Simulation summary

With DFT-PBEsol, we obtain for H at the coincidence-site-lattice (CSL) interface of Cu(111) and trigonal Ta2N(0001) with Ta termination (A = 0.72 nm² per solute, coincidence lattice of 13:9 surface meshes, azimuthal rotation 13.9°, Ta2N strained by -1.2% and -1.2%) (remark: not checked against measurements; an idealized interface, with no sites tried inside the Ta2N) a segregation energy from an interstitial site in bulk Cu (negative if bound) (most stable site) of -0.44 eV.

Calculations on wurtzite Al0.83Sc0.17N alloyed with Lu at 8.33% of the cation sites (fully relaxed, single Al36Sc8Lu4N48 SQS) with DFT-r2SCAN (remark: the same calculation in r2SCAN+rVV10 missed its lab check) yield an electromechanical coupling kt² of 14.3 %.

Calculations on the band of the torsion of CH3 bonded to C (mixed with the torsion of CH3 bonded to N; one mode per cell) at the reacting site after the step Hf(NEtMe)4 → Hf(NEtMe)3* + NEtMe* on bare β-Si3N4(0001) (1.5 nm² cell) with DFT-PBEsol (remark: not checked against measurements; the product may have lower forms; less sure, as it couples to atoms that were held) yield an infrared intensity (per cell, field normal to the surface) of 1.7 km/mol.

Calculations on the aqueous cleavage of the Si-O bond of Si(OH)F2-OSiH3 (a cluster model of SiO2) by H2F3⁻ (3 further explicit waters, etchant at 1 mol/L, an alternative to the lowest path found, associative path) with ωB97M-V/C-PCM//B3LYP-D4 (remark: this method missed its lab check) yield a Gibbs energy barrier at 25 °C (largest rise from the reactants or any minimum reached first) of 31.7 kJ/mol.

With LDA on r²SCAN+rVV10 geometries, we obtain for a shorted capacitor of wurtzite Al0.67Sc0.33N (0001) between Mo(110) electrodes (8 cation planes thick, ordered alloy with zigzag chains of the rarer cation, bcc Mo strained to fit the film, abrupt single-domain model, with 1 N added for each outermost cation at its top interface) (remark: not checked against measurements; an electrode reconstructed) a difference between the polarities in the two interfaces' mean electron barrier (polarized up minus down) of -0.09 eV and an energy difference between the polarities (polarized up minus down) of -1.80 J/m².

With r²SCAN-D4//ωB97X-D3(BJ), we obtain for the gas-phase ion-pair formation e⁻ + Si(NH2)(OMe) → Si(OMe)⁺ + NH2⁻ + e⁻ (remark: not checked against measurements) a thermochemical threshold energy at 0 K of 10.10 eV.

Calculations on the jump of one matrix tantalum atom into an adjacent vacant tantalum site in Si1 Ta2 (I4/mcm) (2.94 Å hop along (-0.17, 0.17, 0.5) in fractional coordinates) with DFT-PBEsol (remark: not checked against measurements) yield an energy barrier of 2.97 eV.

With r²SCAN+rVV10//rev-vdW-DF2, we obtain for SiCl(ads) on Mo(110) (1.12 nm² of surface per periodic cell) a mean formation energy per adsorbate (3.6 per nm², against SiH4(g), HCl(g) and H2(g)) of -2.66 eV, a mean formation energy per adsorbate (5.3 per nm², against SiH4(g), HCl(g) and H2(g)) of -2.64 eV, a mean formation energy per adsorbate (7.1 per nm², against SiH4(g), HCl(g) and H2(g)) of -2.62 eV, a mean formation energy per adsorbate (8.9 per nm², against SiH4(g), HCl(g) and H2(g)) of -2.41 eV and a mean formation energy per adsorbate (10.7 per nm², against SiH4(g), HCl(g) and H2(g)) of -2.25 eV.